CuTa2S6 (No. 12) by r²SCAN+rVV10 => electric field gradient (EFG) Vzz at copper nuclei 0.87 ×10²¹ V/m², asymmetry parameter of the electric field gradient at Cu 0.78, size of the Cu NMR quadrupolar coupling CQ 4.62 MHz, Cu NQR frequency ν_NQR (highest line) 2.53 MHz, electric field gradient (EFG) Vzz at tantalum nuclei -16.1 ×10²¹ V/m², asymmetry parameter of the electric field gradient at Ta 0.51
In12Sn2Bi7 (No. 174), 119Sn Mössbauer spectrum by r²SCAN+rVV10 => average Mössbauer isomer shift (IS) referenced to CaSnO3 or SnO2 3.06 mm/s
Ca7TiN6 (No. 72) by r²SCAN shifted to the HSE06 gap => theoretical absorption onset relative to the band gap 0.50 eV, direct-transition absorption onset at α = 10 × 10⁴ cm⁻¹ 3.30 eV, direct absorption coefficient at 589 nm 0.00 per μm, η_max of an ideal 0.5 μm thick solar cell (direct transitions only) 7.3 %
SrGeN2 (No. 61) by DFT-r2SCAN => V/N 14 Å³ per atom
Ti4AlSn (No. 12) by DFT-r2SCAN => real dielectric function ε1(633 nm) 2.4, imaginary relative permittivity (2nk) at 633 nm 23
Fe3Co (P4/mmm) by DFT-r2SCAN => plasma energy ħω_p 6.42 eV, vF,rms 7.68 ×10⁵ m/s, bulk resistivity × electron mean free path 10.5 ×10⁻¹⁶ Ω m², ωp,min 6.34 eV, ħω_p (max) 6.56 eV, ρ0λ along the best axis 9.65 ×10⁻¹⁶ Ω m²
Cs3NdSb2O6 (No. 164) by r²SCAN shifted to the HSE06 gap => real part of the refractive index at 589 nm with the electric field perpendicular to c 1.96, index of refraction for c-polarized light (589 nm) 1.88
CsNaAc2O4 (Cmcm) by DFT-r2SCAN => electron m* (∥ a) 0.43 m0, electron effective mass along [001] 0.74 m0, conduction-band effective mass along b 1.1 m0
Pa3Be2Si4 (No. 12) by DFT-r2SCAN => Pa 6d orbital occupancy per atom 3.1, DOS-weighted average of E − EF over occupied Pa 6d states -2.94 eV, Pa 5f orbital occupancy per atom 1.6, DOS-weighted average of E − EF over occupied Pa 5f states -0.92 eV, Si 3p orbital occupancy per atom 2.5, DOS-weighted average of E − EF over occupied Si 3p states -3.56 eV
BaRhPdGe2 (No. 119) by DFT-r2SCAN => C11 98.6 GPa, C12 28.1 GPa, C13 58.4 GPa, C33 58.7 GPa, C44 35.5 GPa, C66 4.5 GPa
silver dichromate (No. 12) by DFT-r2SCAN => electron effective mass at 7° from [10−1] 1.3 m0, me* at 22° from the ab-plane normal 2.9 m0, conduction-band effective mass along b 4.8 m0
Ba4Ag2O (No. 139) by DFT-r2SCAN => absorption cross section per unit volume of a small sphere in water from 400 to 700 nm 33 μm²/μm³, absorption cross section per unit volume of a small sphere in water from 700 to 1350 nm 14 μm²/μm³
MgMnSnF6 (No. 149) by r²SCAN+U => distance to the convex hull 70 meV atom⁻¹, mass per unit volume 4.03 g/cm³, formation energy with SOC -3.000 eV per atom
copper nickel tin sulfide (No. 1) by DFT-r2SCAN => average Bader volume of Cu 13.6 Å3, average Bader volume of Ni 13.0 Å3, average Bader volume of Sn 18.5 Å3, average Bader volume of S 23.7 Å3
Ir2VGa (No. 139) by DFT-r2SCAN => saturation magnetic polarisation Js 0.10 T, spin polarization at the Fermi level 33 %
C4H5N3O5 (No. 36) by r²SCAN+rVV10 => average net Bader charge per C atom 1.43 e, average net Bader charge per H atom 0.60 e, average net Bader charge per O atom -1.13 e, average net Bader charge per N atom -1.03 e